formula, symmetry, functional, imaginary part of the interband dielectric function at 3 eV, imaginary part of the interband dielectric function at 5 eV
In₂PdSc, I4/mmm, DFT (r2SCAN), 14, 6.6
Zr2TaIn, P4/mmm, DFT (r2SCAN), 19, 14